DFT results

reaction 31 NiCp2(g) + 12 SiHCl3(g) + 167 H2(g) → Ni31Si12(s) + 155 C2H4(g) + 36 HCl(g) | RPBE//rev-vdW-DF2 (remark: this method missed its lab check, putting depositions too far uphill) | ZPE-uncorrected reaction energy (electronic energies only): -50.77 eV | ΔG at 200 °C with each gas at 1 bar: -40.18 eV | ΔG at 300 °C with each gas at 1 bar: -42.50 eV | ΔG at 400 °C with each gas at 1 bar: -44.18 eV
amorphous Al2O3 with 7.2 OH per nm², MoO2Cl2 adsorbed on a full inhibitor layer of aniline (bound by aniline + OH* → C6H6N* + H2O; 4.5 per nm²), less one molecule per cell,, 1.11 nm² cell | r²SCAN+rVV10 (remark: one patch of a glass that a learned potential made; the slab has a lower form) | nearest-neighbor distance from the molecule's Cl to surface H: 2.28 Å | d_min(Mo_molecule–N_inhibitor): 2.33 Å | nearest-neighbor distance from the molecule's O to surface Al: 1.93 Å | height of the precursor's Mo relative to the undisturbed layer's topmost non-H atom: -2.7 Å | q_Bader of the adsorbed molecule: -0.40 e
c-Si, Ta_i, lowest-energy configuration for each charge state | HSE06 hybrid DFT (remark: the spin is unsure) | Fermi level above EV at which the stable charge state changes between +1 and 0, for a hydrostatic volume change of -1.5%: 0.600 eV | Fermi level above EV at which the stable charge state changes between +1 and 0, for a hydrostatic volume change of +1.5%: 0.647 eV | ε(+1/0) − E_VBM at -2% (001) biaxial strain, lowest-energy orientation: 0.490 eV | ε(+1/0) − E_VBM at +2% (001) biaxial strain, lowest-energy orientation: 0.500 eV | defect level E(+1/0) − Ev in the most stable orientation, uniaxially stressed along [110] to -1% strain: 0.536 eV | defect level E(+1/0) − Ev in the most stable orientation, uniaxially stressed along [110] to +1% strain: 0.587 eV
HfO2 on Si(001) with an interfacial SiO2 layer, Si atom (bonded to 1 H at 1.73 Å and 4 Si at 2.33 to 2.52 Å; bonded to the added H; 7.4 Å into the Si from the Si/SiO2 interface at the channel's upper face) at interstitial H (charge -1; 7.4 Å into the Si from the Si/SiO2 interface at the channel's lower face) in a stack | HSE06 ΔSCF (remark: atoms' shifts narrowly missed their lab check; one small model of the interface; the frozen core made Si's shifts 12% too large in test molecules) | Si 2p BE shift vs. the same atom without the defect: -0.45 eV
Zn at the Σ5 (210)[001] symmetric tilt grain boundary in fcc Ir, substituting for Ir, 6.05 solute atoms per nm² | PBEsol + Landauer transport (remark: the same calculation in r2SCAN missed its lab check on pure metals' clean boundaries; may not be converged) | solute contribution to the specific grain boundary resistance: 0.515 fΩ m² | ASR (area-specific resistance): 0.963 fΩ m² | mean electron reflectance: 66.5 % | ballistic Landauer conductance per unit area: 0.6909 ×10¹⁵ S/m²
TaH2(ads) → TaH(ads) + H(ads) on ε-TaN(10-11) (N termination) | optB88-vdW//rev-vdW-DF2 (remark: the same calculation in rev-vdW-DF2 missed its lab check; no saddle, as the path falls straight to the products) | barrier along the proposed path, relative to the adsorbed reactant: 0.44 eV
CH3I(ads) on β-Mo2N(001) (Mo/N-term.) | r²SCAN+rVV10//rev-vdW-DF2 (remark: the same calculation in rev-vdW-DF2 missed its lab check) | adsorption energy E_ads (negative = bound): -1.22 eV | reaction energy to form it from the gases CH4, HI and H2: -0.48 eV
gas-phase oxidative-addition pathway from RhCl(CO) + NH3 to RhH(NH2)Cl(CO) | r²SCAN-D4//ωB97X-D3(BJ) (remark: the same calculation in ωB97M-V missed its lab check on activation energies) | activation enthalpy at 298 K relative to the separated reactants on the triplet surface: 81.8 kJ mol⁻¹
a-HfO2/a-SiO2 between TiN(001) electrodes with 1.7 extra O atoms per nm², Si atom (bonded to 4 O at 1.61 to 1.63 Å; 3.5 Å into the amorphous SiO2 from the electrode's outer plane) in a stack | LAK ΔSCF on r²SCAN geometries (remark: atoms' shifts narrowly missed their lab check; one small model of the interface; the oxide's binding energies are probably too high) | Fermi-level-referenced Si 2p binding energy (calibrated with one measured line): 103.13 eV
dissociation of FeH(CO)4⁻ into Fe(CO)4⁻ and H in the gas phase | ωB97M-V//ωB97X-D3(BJ) (remark: not checked against measurements; the double hybrid and the other functionals disagree) | reaction energy for dissociation at 0 K: 2.87 eV
oxygen vacancy with incorporated nitrogen near the interface between amorphous Al2O3 and the amorphous In3GaZn2O8 beneath it, distance from interface 1 into the amorphous In3GaZn2O8: 0.4 Å | HSE06 hybrid DFT (remark: one site in one model; this method missed its lab check) | 14N isotropic hyperfine interaction at the main spin-bearing atom, charge state 0: 27.6 MHz
gas-phase dissociative electron attachment e⁻ + dmp → (CH3)2NCH2CH2CH⁻ + H, parent molecule: 3-dimethylaminopropyl radical | r²SCAN-D4//ωB97X-D3(BJ) (remark: not checked against measurements) | 0 K thermochemical threshold energy: 3.94 eV
4H-SiC, Gd_Si, 4H, Si(k) site, q = -1, defect concentration 1×10²⁰ cm⁻³, free-carrier scattering neglected, directionally averaged | HSE06 (partly with r²SCAN force constants) + T-matrix and Boltzmann transport (remark: the same calculation in r2SCAN missed its lab check on dopants that give free carriers; the defect's scattering is probably a little low; from a small supercell, whose images affect the defect strongly) | drop in κ_lat at T = 300 K: 71 % | additional thermal resistivity at 300 K: 5.2 m K/kW
the aqueous cleavage of the Si-N bond of Si(NH2)2(OH)-N(SiH3)2 (a cluster model of silicon nitride) by acid hydrolysis with H3O⁺, 3 further explicit waters, etchant at 1 mol/L, associative path | r²SCAN-D4/SMD//B3LYP-D4 (remark: this method missed its lab check; the change with temperature is unreliable; probably overstates the barrier, as another protonated group would leave first; ωB97M-V's Si-N barriers are far below those from measured etch rates) | base-10 logarithm of the per-bond Eyring rate in s⁻¹ at 80 °C and an etchant concentration of 1 mol L⁻¹: 3.4 | base-10 logarithm of the per-bond Eyring rate in s⁻¹ at 160 °C and an etchant concentration of 1 mol L⁻¹: 4.8
oxygen vacancy with incorporated nitrogen near the interface between amorphous Al2O3 and the amorphous InGa3Zn2O8 beneath it, distance from interface 2 into the amorphous Al2O3: 0.4 Å | HSE06 hybrid DFT (remark: one site in one model; includes a wider rearrangement of the stack; a lower structure may be missing; an unsure charge correction; not checked against measurements) | detachment energy of nitrogen as a free atom when the Fermi level lies at the valence band edge of amorphous InGa3Zn2O8: 7.12 eV | binding energy of N relative to a free N atom (positive if bound), Fermi level at midgap of amorphous InGa3Zn2O8: 4.26 eV
tin atom replacing selenium in a free-standing 1T-SnSe2 monolayer | HSE06 hybrid DFT (remark: the same atoms are lower as another defect; such values missed their lab check) | transition level ε(2+/+) measured from the VBM: 0.29 eV | transition level ε(2+/+) measured down from the CBM: 1.23 eV | vacuum-referenced (+2/+1) charge transition level: -6.29 eV
the gas-phase dissociative ionization e⁻ + S3 → S2⁺ + S + 2 e⁻, parent molecule: trisulfur | CCSD(T)//ωB97X-D3(BJ) (remark: not checked against measurements; spin-contaminated) | 0 K thermochemical threshold energy: 11.80 eV
Al adatom on the Al-terminated (11-1) surface of C2/m CuAl, topmost atoms moved to the most stable positions found in the ideal cut's cell, axes with β = 125° | PBEsol + transition-state theory with r²SCAN vibrations (remark: the same calculation in r2SCAN missed its lab check on pure metals' adatoms; its lowest form is Al vacancy plus 2 × Al adatom; a lower form of the defect may exist; this form of the face wouldn't be stable in equilibrium; the path runs obliquely to this direction) | log10 of the defect diffusivity perpendicular to [1-10] in cm²/s at 300 °C: -7.4
rhombohedral La3Pd4 (space group R-3, #148), r2SCAN-optimized geometry | HSE06 + Boltzmann transport with a constant mean free path (remark: the same calculation in r2SCAN missed its lab check; the mean Hall coefficient's sign depends on the scattering that is assumed; so anisotropic that a polycrystal's value can lie far from the mean) | ordinary Hall coefficient R0 at 295 K in a weak field parallel to a (negative for electron-like carriers): -2.15 ×10⁻¹⁰ m³/C | low-field ordinary RH (295 K, H ∥ c): 1.38 ×10⁻¹⁰ m³/C | direction-averaged initial slope dρ_H/dB of the ordinary Hall resistivity at 295 K (negative if electron-like): -0.969 ×10⁻¹⁰ m³/C
the gas-phase dissociative ionization e⁻ + ZnCl2(PH3) → ZnCl2⁺ + PH3 + 2 e⁻ | r²SCAN-D4//ωB97X-D3(BJ) (remark: not checked against measurements) | 0 K thermochemical threshold energy: 11.71 eV
OH-terminated amorphous SiO2 (4.1 OH/nm²), reaction O-SiH(NMe2)2* → O-SiH2(NMe2)* + MeN=CH2 (β-hydride elimination; following O-H* + SiH(NMe2)3 → O-SiH(NMe2)2* + HNMe2; the grafted Si is bonded to one O of the surface), 1.45 nm² supercell | transition-state theory on HSE06-D3(BJ)//r²SCAN+rVV10 (remark: not checked against measurements; one patch of a glass that a learned potential made) | log k (base 10, s⁻¹), 100 °C: -29.1 | log k (base 10, s⁻¹), 200 °C: -20.4 | log k (base 10, s⁻¹), 300 °C: -14.8 | log k (base 10, s⁻¹), 400 °C: -10.8
RhSi thermal ALD with sequential [RhCl(CO)2]2 and Si3H8 pulses on Si-terminated RhSi(011) (MnP-type cell with b < a < c), doses: 10 Pa for 2 s then 100 Pa for 10 s, with 5 s purges | a mean-field microkinetic model on rev-vdW-DF2 (worse than guessing on published processes) (remark: this model missed its lab check; growth from the precursor alone may be false; the model has no sink for the precursor's carbon, so any that stays limits growth; some by-products' volatility is assumed; saturation is unsure, as dense layers rebuild the surface; unlimited, CVD-like growth from an endless supply of gas; the amount may depend on the film's assumed reach) | net per-cycle Rh growth at 400 °C: 46 atoms/nm² | net per-cycle Si growth at 400 °C: 61 atoms/nm²
amorphous indium zinc oxide with an atomic In:Zn ratio of 2:1, In atom (bonded to 5 O; 3.85 Å from the defect) at interstitial H (charge -1; as a hydroxyl; nearest metals In at 2.5 Å, In at 2.8 Å, In at 2.8 Å, In at 3.1 Å and In at 3.4 Å) | r2SCAN meta-GGA (remark: such values missed their lab check, which had only other elements; a learned potential made the glass; metals trap two of the electrons, and in HSE06 such forms are almost never as stable as charge +1; includes a lasting rearrangement of the glass) | C_Q(¹¹⁵In): 271 MHz | asymmetry parameter η of the electric field gradient tensor: 0.56
gaseous Mo(PMe3)2, name: bis(trimethylphosphine)molybdenum | ωB97X-D3(BJ) | E_ZPE: 6.253 eV